Simulation summary

According to PET-OMAD-S (machine-learned potential), ordered In₀.₂Ga₀.₆Al₀.₂N (R3m, No. 160) has a bulk modulus of 169 GPa. At the rSCAN level, SrTiPt2Ga (I-4m2) shows a density of states within about 0.2 eV of the Fermi level of 0.947 states/eV per atom. According to PBEsol, K₂Tl₃InBr₆ (C2, No. 5) (+1.5% biaxial strain in (001), no Poisson relaxation) has a static permittivity of 18. At the MACE-MPA-0 (machine-learned potential) level, ordered Cd₀.₅Zn₀.₅SnAs₂ (I4̄, No. 82) shows a shear modulus (Hill average) of 18.96 GPa, a Young's modulus (Hill average) of 50.93 GPa, an elastic constant C11 of 70.56 GPa, an elastic constant C12 of 46.43 GPa, an elastic constant C13 of 45.94 GPa and an elastic constant C33 of 69.05 GPa. At the PBEsol level, La₂PtAu (R3̄m, No. 166) shows a lowest optical phonon at the zone centre (negative if imaginary) of 73.18 cm⁻¹, a resistivity from phonons at 300 K (in the basal plane) of 16.65 μΩ cm, a resistivity from phonons at 300 K (along c) of 17.30 μΩ cm, an electron-phonon coupling constant λ of 0.321 and an electrons' mean free path at 300 K of 10.72 nm. According to BLYP, TaIrSi (F4̄3m, No. 216) (remark: doubtful) has a hole mass (harmonic mean over directions) of 0.722 m_e. At the N12 level, Zn₂SnTe₄ (I4̄, No. 82) shows a calculated smallest direct gap of 0.441 eV. According to HSE06, Cu₂ZrP₂ (P3̄m1, No. 164) (remark: without LO-TO splitting) has a top optical phonon of 345 cm-1. According to r²SCAN, HfNbMo2 (P4/mmm) has a phonon-limited resistivity at 300 K of 16 μΩ cm. At the HSE06 level, Pt₃Mg (Cmmm, No. 65) (remark: without LO-TO splitting) shows a top optical phonon of 273 cm-1. According to GFN1-xTB (tight binding), Al₆P₃As₂Sb (P4̄m2, No. 115) (remark: without LO-TO splitting) has a top optical phonon of 426 cm-1. At the HSE06 level, SrGaN (P4/nmm) (remark: without LO-TO splitting) shows a top optical phonon of 721 cm-1. According to LDA, Pb2CaBiBr2Cl (P4/mmm) has an elastic constant C33 of 81.79 GPa, an elastic constant C44 of 8.71 GPa, a Poisson's ratio (Hill average) of 0.338, a longitudinal speed of sound in a polycrystal of 2.960 km/s, a transverse speed of sound in a polycrystal of 1.464 km/s and an elastic Debye temperature of 153.5 K. According to HSE06, ordered Hg₀.₂Zn₀.₈Te (I4̄m2, No. 119) has a calculated smallest direct gap of 1.539 eV. According to PBEsol, SrNi₂P₂ (I4/mmm, No. 139) has a bulk modulus of 65 GPa. According to LDA, MgAg₂SiSe₄ (I4̄, No. 82) (using the MgAg₂SiS₄ cell parameters) has a calculated smallest direct gap of 1.585 eV. According to revTPSS, CaTiCu2Ge (I-4m2) has an energy of formation of -0.2 eV/atom. According to r²SCAN, LiNbO3-type zinc metatitanate (R3c, No. 161) (-3% [0001] uniaxial strain) has a volume of 10 Å³/atom. At the r²SCAN level, ordered Sn₀.₃Ge₀.₁Si₀.₆ (R3m, No. 160) (remark: without LO-TO splitting) shows a top optical phonon of 465 cm-1. According to MACE-MPA-0 (machine-learned potential), AgIn₃P₂Se₂ (P4̄m2, No. 115) has an energy of formation of -0.3 eV/atom. At the DD-RSH-CAM level, NaLi₂AgI₄ (I4̄2m, No. 121) shows a calculated smallest direct gap of 5.644 eV. According to PBEsol+DMFT, Pd₂In (Fd3̄m, No. 227) has a largest lasting moment of a d shell in the paramagnet of 0.041 μB, a largest instantaneous moment of a d shell of 0.701 μB and a mass enhancement of the quasiparticles of 1.059. According to PBEsol, KNa₂P (Pmmn, No. 59) (+1.5% (001) biaxial strain) has a lowest optical phonon at the zone centre (negative if imaginary) of 48.85 cm⁻¹. According to PBEsol, Ru₃Co₂Al₅ (P2/m, No. 10) (remark: without LO-TO splitting) has a top optical phonon of 396 cm-1. According to r²SCAN, Ni₂Cu₂Al (I4/mmm, No. 139) (+2% (001) biaxial strain) has a density of states within about 0.2 eV of the Fermi level of 0.458 states/eV per atom, an energy relative to the unstrained cell of 2.987 meV/atom and a mean in-plane stress, positive in tension of 2.012 GPa. According to SOGGA11-X, monoclinic CaGe₂O₅ (+2% (001) biaxial strain) has a calculated smallest direct gap of 6.573 eV. According to r²SCAN, Ta4FeCo (I422) has a volume of 15 Å³/atom. According to PBEsol, ordered K₀.₂₅Na₀.₂₅Li₀.₅BeSb₀.₅P₀.₅ (Cm, No. 8) has a density of 3.172 g/cm³, a mean distance to the nearest neighbour of 2.432 Å, a lattice constant a of 17.51 Å, a lattice constant b of 3.871 Å, a lattice constant c of 6.782 Å and a β of the conventional cell of 108.1 °. According to MACE-MPA-0 (machine-learned potential), NiSi₂ (nickel disilicide) (Fm3̄m, No. 225) (applied [110]–[001] shear of +4.5%) (remark: without LO-TO splitting) has a top optical phonon of 286 cm-1. According to r²SCAN, ordered Rb₀.₅Cs₀.₅ZnP (P3̄m1, No. 164) has a hole mass (harmonic mean over directions) of 0.219 m_e. According to PBEsol, SrAu (R3̄m, No. 166) has a bulk modulus of 26 GPa. According to LDA, ordered Ta₅Mo₀.₅W₀.₅ (C2/m, No. 12) (+1.5% (001) biaxial strain) has a density of states within about 0.4 eV of the Fermi level of 1.157 states/eV per atom.